First-principles data

* non-crystalline InGaZnO4, O atom (bonded to 1 In, 1 Ga and 1 Zn; 2.55 Å from the defect) at interstitial H (charge -1; as H on metal; nearest metals Ga at 1.5 Å, Zn at 2.3 Å, Ga at 2.5 Å, Ga at 2.9 Å and Zn at 3.0 Å): r²SCAN (remark: not checked against measurements; a learned potential made the glass; the structure isn't a minimum in HSE06; usually not the lowest form at this charge; without the cell's charged background, about 0.2 eV higher per unit of positive charge; with the core hole its sign may differ) initial-state O 1s binding-energy shift (relative to its element's mean in the defect-free film) 0.23 eV, initial-state O 1s binding-energy shift (relative to the same atom without the defect) 0.17 eV
* amorphous SiO2 with a methylated surface, used as a model of SiOCH, having 2.8 Si-CH3 and 1.4 OH per square nanometer, reaction O-H* + Ta(NMe2)5 → O-Ta(NMe2)4* + HNMe2 (Ta(NMe2)5 = pentakis(dimethylamido)tantalum) at a full inhibitor layer of acetic acid (bound by AcOH + OH* → C2H3O2* + H2O; 0.7 per nm²), at a gas pressure of 10 Pa, in a 1.45 nm² simulation cell: transition-state theory on HSE06-D3(BJ)//r2SCAN+rVV10 (remark: not checked against measurements; one patch of a glass that a learned potential made; the slab may have a lower form; with estimated vibrations) log10 of the net rate per site in s⁻¹, ignoring competing reactions (150 °C) -4.4, log10 of the net rate per site in s⁻¹, ignoring competing reactions (250 °C) -4.0, log10 of the net rate per site in s⁻¹, ignoring competing reactions (350 °C) -3.6
* cubic IrAl (space group Pm-3m), freestanding 3.14 nm (100) film, 21 atomic layers, symmetric Al termination: r²SCAN (remark: this method missed its lab check on elements' work functions; magnetic here, unlike the bulk, perhaps spuriously) work function 4.22 eV
* conversion of adsorbed CH3N(CH2)CH3 and adsorbed oxygen into adsorbed CH3N(CH)CH3 and adsorbed OH on Ru(0001): harmonic transition-state theory on rev-vdW-DF2 (remark: this method missed its lab check on barriers) log10 of the forward rate constant in s⁻¹ (200 °C, per site at unit coverages) -1.1, log10 of the forward rate constant in s⁻¹ (300 °C, per site at unit coverages) 1.4, log10 of the forward rate constant in s⁻¹ (400 °C, per site at unit coverages) 3.2, log10 of the backward rate constant in s⁻¹ (300 °C, per site at unit coverages) 5.0
* L12 NaPb3, geometry optimized at the r²SCAN level: GGA-PBEsol product ρλ of resistivity and mean free path (constant mean free path) 10.2 ×10⁻¹⁶ Ω m²
* surface-hydroxylated m-HfO2(-111) (2.3 OH_t and 2.3 OH_br per nm²), C atom (in C12H14Hf; bonded to 3 H and C; 1.1 Å above the adsorbate-free surface's top heavy atom) of the adsorbed product of the step O-H* + O-Hf(MeCp)2(OMe)* → (O)2Hf(MeCp)2* + MeOH (earlier: Hf(MeCp)2Me(OMe) binds at O-H and loses Me as CH4), adsorbed at an areal density of 0.76/nm²: r2SCAN on r2SCAN+rVV10 geometries (remark: the product may have lower forms) Bader charge of C (ground state) 0.02 e, Bader charge of C (with the core hole, counting its charge) -1.13 e, adsorbate's gain of Bader electrons with the core hole (which overstates the charge transfer) 0.12
* clean Si(001)-2×1, band of the symmetric Si-Cl stretch of Cl bonded to Si (mixed with the motion of the slab's own bonds; Si-Si stretch of Si bonded to two Cl and two Si; one mode per cell) at the reacting site after the step SiCl2(g) → SiCl2* (at the two atoms of one dimer (bare Si and bare Si)), 2.4 nm² cell: rev-vdW-DF2 (remark: not checked against measurements; the product may have lower forms; less sure, as it couples to atoms that were held) infrared intensity (per cell, field normal to the surface) 14 km/mol
* cluster of 2 Au atoms on adsorbate-free Ge(100) in the p(2×2) buckled-dimer reconstruction, lowest-energy non-flat-lying structure: r2SCAN+rVV10 shortest Au-Au distance within the cluster 2.51 Å, shortest distance to a surface Ge atom 2.35 Å, net Bader charge on the cluster -0.48 e, net Hirshfeld spin moment on the cluster 0.0 μB, adhesion energy against the free cluster frozen in this shape (positive if bound) 2.08 eV
* hexafluoroacetylacetone (enol) adsorbed on bare monoclinic WO3(001), coverage 0.92 per nm², intact: ωB97M-V//r2SCAN+rVV10 (remark: not checked against measurements) adsorption energy (negative if bound) -1.00 eV
* β-Si3N4(0001) with 6.0 NH2 and 6.0 NH per nm², band of the antisymmetric N-H stretch of weakly hydrogen-bonded NH2 bonded to Si (one mode per cell) at the reacting site after the step N-MoCl4* + NH3 → N-MoCl3(NH2)* + HCl (earlier: MoCl5 binds at N-H and loses Cl as HCl; one surface proton had also moved), 1.5 nm² cell: rev-vdW-DF2 (remark: not checked against measurements; the product may have lower forms) infrared intensity (per cell, field normal to the surface) 5.8 km/mol
* α-Al2O3 (space group R-3c), C on O's site next to a vacancy of O, charge +1, spin 1/2, about C1 symmetry, nucleus: C with 4 Al at 1.87 to 2.08 Å, part of the defect and with the most spin: DD-PBE0 on HSE06 geometries isotropic ¹³C hyperfine coupling a 42.1 MHz, axial ¹³C hyperfine coupling b (A∥ = a + 2b) 65.7 MHz, net spin on the atom (in its Voronoi cell) 0.754 electrons
* MoCp(CO)2(NO) adsorbed on Mo(321) precovered with 1.8 (Cp) per nm², 1.67 nm² of surface per periodic cell: optB88-vdW//rev-vdW-DF2 (remark: the same calculation in rev-vdW-DF2 missed its lab check on clean surfaces; an adsorbed state may be short-lived; it may split as it lands) change in adsorption energy from the clean surface (positive if weaker) 0.67 eV